When rhodium substituting for silver in L1₂-ordered Pt₃Ag (1/8 substitution) is calculated with LDA (remark: doubtful: it includes the strain energy of another functional's geometry), the substitution energy E_sub is -0.22 eV.